DFT results

compound	symmetry	theory	remark	formation enthalpy [eV per atom]
Pb$_{5}$Se$_{3}$Te$_{2}$	Immm	DFT-LDA	doubtful: it includes the strain energy of another functional's geometry	-0.42
Ag$_{4}$AuBa$_{5}$	P4/mmm	mBEEF	doubtful: it includes the strain energy of another functional's geometry	-0.41
Ba2AgO4	I4/mmm	optB86b-vdW	doubtful: it includes the strain energy of another functional's geometry	-1.85
RuTi$_{2}$	Cmcm	r2SCAN meta-GGA	-	-0.59
Ni$_{2}$PdPtGe$_{4}$	Pm	DFT (PBEsol)	-	-0.44
NbZr$_{2}$CN$_{2}$	I4/mmm	PET-OMAD-S (machine-learned potential)	-	-1.52
ZrHf$_{3}$Be$_{8}$	Fmmm	OFR2	doubtful: it includes the strain energy of another functional's geometry	-0.20
Sn3Ge3N8	Imm2	HSE06 hybrid DFT	doubtful: two programs disagree under PBEsol	0.22
Al$_{4}$GaInSb$_{2}$As$_{4}$	Cm	DFT (PBEsol)	-	-0.25
La$_{2}$Sr	P$\bar{3}$m1	HSE06 hybrid DFT	doubtful: it includes the strain energy of another functional's geometry	0.08
Ag$_{3}$AuBa$_{3}$	C2/m	r2SCAN+SOC	doubtful: it includes the strain energy of another functional's geometry	-0.40
HgCd$_{4}$SeTe$_{4}$	I$\bar{4}$	DFT (PBEsol)	-	-0.37
AlCuNb	I4mm	BEEF-vdW	doubtful: it includes the strain energy of another functional's geometry	-0.21
SnGeSSe	P2$_{1}$/m	rev-vdW-DF2	-	-0.42
FeNi4Al3	Cmmm	PET-OMat-S (machine-learned potential)	not the ground state	-0.49
Ge$_{2}$SbTe$_{4}$	C2/m	OFR2	doubtful: it includes the strain energy of another functional's geometry	-0.01